Simulation summary

| crystal | space group | system | theory | remark | result |
|---|---|---|---|---|---|
| TiPtNiCd | I-4m2 | - | SevenNet-0 (machine-learned potential) | doubtful: it relaxed to a cell whose proportions differ from the given one's by over 8% | modulus of rigidity (Hill average) 18.82 GPa; Hill Young's modulus E_H 54.10 GPa; elastic modulus C11 163.9 GPa; elastic modulus C12 120.3 GPa; elastic modulus C13 147.7 GPa; elastic modulus C33 169.5 GPa |
| AgWHf | P4/nmm | - | PET-OMAD-S (machine-learned potential) | - | modulus of rigidity (Hill average) 65.63 GPa; Hill Young's modulus E_H 173.6 GPa; elastic modulus C11 244.6 GPa; elastic modulus C12 137.4 GPa; elastic modulus C13 136.1 GPa; elastic modulus C33 180.5 GPa |
| Mg₅Na | P6/mmm | with the lattice vectors of SrMg₅ | SevenNet-l3i5 (machine-learned potential) | - | modulus of rigidity (Hill average) 12.12 GPa; Hill Young's modulus E_H 30.86 GPa; elastic modulus C11 35.88 GPa; elastic modulus C12 15.55 GPa; elastic modulus C13 14.08 GPa; elastic modulus C33 45.98 GPa |
| AlScAgLiS₄ | I-4 | with the lattice vectors of LiAgAlGaS₄ | r2SCAN | - | modulus of rigidity (Hill average) 12.63 GPa; Hill Young's modulus E_H 35.59 GPa; elastic modulus C11 80.85 GPa; elastic modulus C12 62.84 GPa; elastic modulus C13 60.44 GPa |
| MgRh6Ni | C2/m | - | PET-OMat-S (machine-learned potential) | - | modulus of rigidity (Hill average) 101.2 GPa; Hill Young's modulus E_H 259.6 GPa; VRH Poisson's ratio 0.282; aggregate compressional wave velocity V_P 5.648 km s⁻¹; shear sound speed (polycrystalline) 3.113 km s⁻¹; Debye temperature from elastic wave velocities 429.4 K |
| SnNi₂PtSc₄ | R-3m | with the lattice vectors of Sc₄PtNi₂Ga | MACE-MPA-0 (machine-learned potential) | - | modulus of rigidity (Hill average) 26.56 GPa; Hill Young's modulus E_H 74.29 GPa; elastic modulus C11 168.9 GPa; elastic modulus C12 111.5 GPa; elastic modulus C13 90.25 GPa; elastic modulus C33 179.1 GPa |
| TaNaO₂ | R3m | - | SevenNet-l3i5 (machine-learned potential) | - | modulus of rigidity (Hill average) 93.47 GPa; Hill Young's modulus E_H 244.2 GPa; elastic modulus C11 411.1 GPa; elastic modulus C12 194.8 GPa; elastic modulus C13 102.8 GPa; elastic modulus C33 313.2 GPa |
| In₄P₃Bi | I-42m | - | r2SCAN | - | modulus of rigidity (Hill average) 28.68 GPa; Hill Young's modulus E_H 73.87 GPa; elastic modulus C11 83.73 GPa; elastic modulus C12 45.11 GPa; elastic modulus C13 45.40 GPa |
| Bi₃In₇As₂Sb₂ | R3m | - | PET-MAD-S 1.6 (machine-learned potential) | - | modulus of rigidity (Hill average) 20.21 GPa; Hill Young's modulus E_H 52.25 GPa; elastic modulus C11 73.28 GPa; elastic modulus C12 28.79 GPa; elastic modulus C13 24.12 GPa; elastic modulus C33 76.97 GPa |
| Al₂CaAs₂ | P6₃/mmc | - | PBEsol | - | modulus of rigidity (Hill average) 40.29 GPa; Hill Young's modulus E_H 99.38 GPa; elastic modulus C11 122.0 GPa; elastic modulus C12 34.99 GPa; elastic modulus C13 33.47 GPa |
| Ta6W5Mo | Immm | - | EAM (force field) | - | modulus of rigidity (Hill average) 100.7 GPa; Hill Young's modulus E_H 264.7 GPa; VRH Poisson's ratio 0.315; aggregate compressional wave velocity V_P 4.634 km s⁻¹; shear sound speed (polycrystalline) 2.409 km s⁻¹; Debye temperature from elastic wave velocities 313.7 K |
| YMn3Zn9 | C2/m | - | SevenNet-0 (machine-learned potential) | not the ground state | modulus of rigidity (Hill average) 22.82 GPa; Hill Young's modulus E_H 61.20 GPa; VRH Poisson's ratio 0.341; aggregate compressional wave velocity V_P 3.683 km s⁻¹; shear sound speed (polycrystalline) 1.809 km s⁻¹; Debye temperature from elastic wave velocities 242.9 K |